Calculations on nitrogen incorporated in place of oxygen in an amorphous In-Zn-O network (In-to-Zn ratio of 2 to 1) (at an O site with original Zn–O bonds of 2.07 and 2.10 Å and In–O bonds of 2.17 and 2.32 Å, E_F at the CBM, referenced to ½N2 and ½O2) with HISS (remark: a learned potential made the glass; not checked against measurements, and a related check on crystals missed; one site in one model) yield a formation energy (charge +1) of 5.60 eV and a formation energy (charge -1) of 4.21 eV.
Calculations on a neutral C vacancy in HfC (Fm-3m) with r2SCAN (remark: not checked against measurements) yield a formation energy (against diamond) of 1.44 eV.
Calculations on interstitial Cl in amorphous In-Ga-Zn oxide (In:Ga:Zn = 1:1:4) (at a site where it rests at charge -1 as a chloride ion, with Cl bonded to Zn at 2.49 Å, Zn at 2.59 Å, Zn at 2.60 Å, Fermi level at the conduction band minimum, against ½Cl2) with DD-PBE0 (remark: a learned potential made the glass; not checked against measurements; one site in one model) yield a formation energy (charge -1) of -1.27 eV.
With RPBE//rev-vdW-DF2, we obtain for Ni(cyclo[CCHCHCHCH]) adsorbed on Al/Ni-terminated NiAl(110) precovered with 3.2 I per nm² (0.94 nm² cell) (remark: the same calculation in rev-vdW-DF2 missed its lab check on clean surfaces) a formation energy (against Ni(s), CH4(g) and H2(g)) of 7.91 eV.
Calculations on HCO on Co/Si-terminated CoSi(100) with 13.7 preadsorbed Si atoms per nm² (1.17 nm² of surface per periodic cell) with rev-vdW-DF2 (remark: this method missed its lab check on clean surfaces; the surface itself rearranges) yield a formation energy (against CH4(g), H2O(g) and H2(g)) of 0.61 eV.
With optB88-vdW//rev-vdW-DF2, we obtain for CHCHCHCO on the (111) surface of copper (remark: the same calculation in rev-vdW-DF2 missed its lab check) a formation energy (against CH4(g), H2O(g) and H2(g)) of 6.30 eV.
With HISS, we obtain for substitutional N at the O site in low-density amorphous InGaZnO4 (ρ = 5.53 g/cm³) (in place of an O atom that was bonded to Ga at 1.81 and 1.90 Å and In at 2.14 Å, Fermi level at the bottom of the conduction band, with 1/2 N2 and 1/2 O2 as references) (remark: a learned potential made the glass; not checked against measurements, and a related check on crystals missed; one site in one model) a formation energy (charge +1) of 6.68 eV and a formation energy (charge -1) of 3.93 eV.
Calculations on F on O's site in amorphous In-Zn oxide (In:Zn = 5:1) (at an O site originally bonded to In at 2.10 Å, In at 2.11 Å, In at 2.15 Å, Fermi level at the conduction band minimum, against ½F2 and ½O2) with HSE06 (remark: a learned potential made the glass; not checked against measurements; one site in one model; may include the glass's own relaxation) yield a formation energy (charge +1) of -1.61 eV.
Calculations on C2 on the (0001) surface of ruthenium with rev-vdW-DF2 (remark: this method missed its lab check) yield a formation energy (against CH4(g) and H2(g)) of 2.94 eV.
With HSE06 (relaxed in HSE06), we obtain for amorphous In2O3 containing an F_i defect (fluoride site at q = -1, F–In bond lengths 2.15 and 2.19 Å, Fermi level at the CBM, referenced to ½F2) (remark: a learned potential made the glass; not checked against measurements; one site in one model) a formation energy (charge -1) of -2.55 eV.
With HSE06, we obtain for O vacancy in the vicinity of the a-InGaZnO4/a-SiO2 interface (1.2 Å from interface 2 on the amorphous InGaZnO4 side, bonded to 3 In atoms, E_F at the valence-band top of amorphous InGaZnO4, relative to molecular O2) (remark: one site in one model; not converged with the cell's size; an unsure charge correction; not checked against measurements) a formation energy (charge -2) of 9.38 eV.
With rev-vdW-DF2, we obtain for MoHCp(CO)2 adsorbed on Mo(110) (remark: this method missed its lab check; some starts fell apart, so it may be short-lived) a formation energy (against Mo(s), CH4(g), H2O(g) and H2(g)) of 4.52 eV.
Calculations on SiI adsorbed on Si-terminated C49-TiSi2(021) (axes a < c < b) with rev-vdW-DF2 (remark: this method missed its lab check) yield a formation energy (against SiH4(g), HI(g) and H2(g)) of -1.62 eV.
Calculations on CH2N adsorbate on NiSi2(111), Si-terminated with r²SCAN+rVV10//rev-vdW-DF2 (remark: the same calculation in rev-vdW-DF2 missed its lab check) yield a formation energy (against CH4(g), NH3(g) and H2(g)) of 1.75 eV.
With r²SCAN+rVV10//rev-vdW-DF2, we obtain for Pt(cyclo[CCHCHCHCH]) adsorbed on Si-terminated PtSi(011) (axes b < a < c) (remark: the same calculation in rev-vdW-DF2 missed its lab check) a formation energy (against Pt(s), CH4(g) and H2(g)) of 5.75 eV.
With rev-vdW-DF2, we obtain for the adsorbed CH2CHC species on the N-terminated (10-11) facet of ε-phase TaN (remark: this method missed its lab check) a formation energy (against CH4(g) and H2(g)) of 2.02 eV.
Calculations on an O vacancy near the interface of HfO2/SiO2 on Si(110) (1.5 Å into the amorphous HfO2 from interface 2, the first interface of SiO2 with HfO2, at a site bonded to 3 Hf, Fermi level at the VBM of Si, against O2 molecules) with HSE06 (remark: one site in one model; not checked against measurements) yield a formation energy (charge +1) of 5.11 eV and a formation energy (charge 0) of 5.91 eV.
With optB88-vdW//rev-vdW-DF2, we obtain for CH3CH2CHC on the (110) surface of tungsten (remark: the same calculation in rev-vdW-DF2 missed its lab check) a formation energy (against CH4(g) and H2(g)) of 2.13 eV.
Calculations on F on O's site in amorphous In-Ga-Zn oxide (In:Ga:Zn = 1:4:1) (at an O site originally bonded to Ga at 1.81 Å, Ga at 1.91 Å, In at 2.12 Å, Fermi level at the conduction band minimum, against ½F2 and ½O2) with HISS (remark: a learned potential made the glass; not checked against measurements; one site in one model) yield a formation energy (charge +1) of -0.63 eV and a formation energy (charge -1) of 0.65 eV.
Calculations on interstitial O in amorphous In-Zn oxide (In:Zn = 1:1) (at a site where it rests at charge 0 as a peroxide ion, with O bonded to Zn at 2.12 Å, In at 2.19 Å, and O bonded to In at 2.25 Å, In at 2.34 Å, In at 2.55 Å, Fermi level at the conduction band minimum, against ½O2) with r2SCAN (remark: a learned potential made the glass; not checked against measurements, and a related check on crystals missed; one site in one model; includes a lasting rearrangement of the glass) yield a formation energy (charge -2) of 0.07 eV.
Calculations on SiBrCl2 adsorbed on the Si-terminated TiSi(210) surface (b < c < a) with optB88-vdW//rev-vdW-DF2 (remark: the same calculation in rev-vdW-DF2 missed its lab check) yield a formation energy (against HCl(g), SiH4(g), HBr(g) and H2(g)) of -4.19 eV.
With r2SCAN, we obtain for a vacant Ge site near the interface between a pseudomorphic Si0.5Ge0.5 layer and its Si(001) substrate (2.1 Å into the Si0.5Ge0.5 from interface 1, at a site bonded to 2 Ge + 2 Si, Fermi level at the VBM of Si0.5Ge0.5, against Ge) (remark: one site in one model; not checked against measurements) a formation energy (charge 0) of 3.09 eV, a formation energy (charge -1) of 3.18 eV and a formation energy (charge -2) of 3.40 eV.
Calculations on C interstitial near SiO2 on polar-face 4H-SiC (0.6 Å into the amorphous SiO2 from interface 2, the C face, (000-1), of 4H-SiC against SiO2, bonded to 1 C + 2 O at charge +2, bonded to 1 C + 1 H + 1 O + 1 Si at charge -2, Fermi level at the VBM of 4H-SiC, against graphite) with HISS (remark: one site in one model; includes a wider rearrangement of the stack; not checked against measurements) yield a formation energy (charge +1) of 1.89 eV, a formation energy (charge 0) of 1.96 eV and a formation energy (charge -1) of 5.97 eV.
Calculations on a neutral Mo vacancy in MoSi2 (I4/mmm) (rich limits set by the pure elements or spontaneous vacancies, ignoring other compounds) with PBEsol on r²SCAN geometries (remark: not checked against measurements; may not be converged with the cell's size) yield a formation energy (Mo-rich) of 3.84 eV and a formation energy (Si-rich) of 2.04 eV.